First-principles data

[DFT-r2SCAN] SrYScTe4 (Pnma), (001) surface: surface energy per unit area = 0.5 J/m^2
[DFT-r2SCAN] Hf2NbAl (Cmcm), (001) facet: surface energy per unit area = 2.1 J/m^2
[DFT-r2SCAN] Y5AuTe4 (I4/m), (110) surface: surface energy per unit area = 0.6 J/m^2
[DFT-r2SCAN] V6Mo (R-3), (02-21) facet: surface energy per unit area = 3.0 J/m^2
[DFT-r2SCAN] Pa2Os6B (Fm-3m), (311) facet: surface energy per unit area = 2.9 J/m^2
[DFT-PBEsol] Zr2NiAl3 (R-3m), (11-20) facet, treated as non-magnetic: surface energy per unit area = 2.0 J/m^2
[DFT-r2SCAN] Ag2Ga2Te3S (C2), (11-1) facet: surface energy per unit area = 0.3 J/m^2
[DFT-r2SCAN] Hf3P (P4_2/n), (111) facet: surface energy per unit area = 2.0 J/m^2
[DFT-r2SCAN] TlFeMo2O8 (P-3m1), (10-12) facet (remark: perhaps lowered by a distortion): surface energy per unit area = 0.3 J/m^2
[DFT-r2SCAN] antiperovskite Er3AlC, (221) facet: surface energy per unit area = 1.6 J/m^2
[DFT-PBEsol] OsAl (Pm-3m), (221) surface: surface energy per unit area = 2.8 J/m^2
[DFT-r2SCAN] titanite-type CaAlTaO5, (110) facet: surface energy per unit area = 1.1 J/m^2